Task: estimate the PBE+D3(BJ) result for Mo2S7SeW2 in P3m1, no. 156.
Answer: lattice constant a 3.165 Å, lattice parameter c 24.36 Å, ρ_calc 6.781 g/cm3 and mean nearest-neighbor separation 2.414 Å

Q: What does r²SCAN give for O6SrTaYZn in F-43m, no. 216?
A: The electron band mass is 0.90 m0.

Q: What does SCAN give for TaTiW6 in Pmmm, no. 47 (ε_biax = +1.6% in the (001) plane)?
A: The DOS near E_F (about ±0.2 eV) is 0.512 states/eV per atom.

Task: estimate the HSE03 result for BrClCs2I4Sn in I4mm, no. 107 (+3% biaxial strain in (001), no Poisson relaxation).
Answer: calculated minimum direct energy gap 1.364 eV

Q: What does r²SCAN give for a nanosheet of BiNbO6Sn2 (ε_biax = +3.2% in plane)?
A: The mean nearest-neighbor separation is 2.089 Å, the separation of the outermost nuclei along the surface normal is 4.189 Å, the shortest center-to-vertex distance in the Sn coordination polyhedron is 2.189 Å and the maximum first-shell bond length around tin is 2.189 Å.

Task: estimate the PET-MAD-S 1.6 (machine-learned potential) result for cubic thorium dioxide.
Answer: lowest zone-center optical phonon frequency (negative if imaginary) 268.4 cm⁻¹

Q: What does PBEsol give for C2TaZr in Imma, no. 74?
A: The ρ_calc is 10.48 g/cm3, the mean nearest-neighbor separation is 2.251 Å, the lattice constant a is 6.418 Å, the b-axis length is 9.099 Å and the lattice parameter c is 6.428 Å.

Q: What does PBEsol give for PtS4Sn in P2/m, no. 10 (+1% biaxial strain in (100), no Poisson relaxation)?
A: The calculated energy gap is 0.61 eV.